At the r2SCAN shifted to the HSE06 gap level, Li-exchanged natrolite (Li2Al2Si3O10·2H2O) shows a real part of the refractive index for E ∥ a at 589 nm of 1.50, a n_b(589 nm) of 1.50 and a n_c(589 nm) of 1.49.